DFT results

1. trigonal AgAuCuMg₃Y₃ in No. 143: vdW-DF3-opt1 density of states within about 0.4 eV of the Fermi level 0.814 states/eV per atom
2. rhombohedral ordered Sn₀.₂₅Ge₀.₇₅ in No. 160: r2SCAN+SOC density of states within about 0.4 eV of the Fermi level 0.053 states/eV per atom
3. L21 Co₂FeSi, Zr_Fe, substitution level 1/8: hybrid DFT (HSE06) density of states within about 0.4 eV of the Fermi level 0.141 states/eV per atom, spin polarisation near the Fermi level 99.31 %, net spin moment of the cell 44 μB, largest spin moment on one atom 3.323 μB
4. rhombohedral bismuth arsenide (Bi₄As₃) in No. 166, Mg_Bi (3-fold site), substitution level 1/16: BEEF-vdW (remark: doubtful) density of states within about 0.4 eV of the Fermi level 0.498 states/eV per atom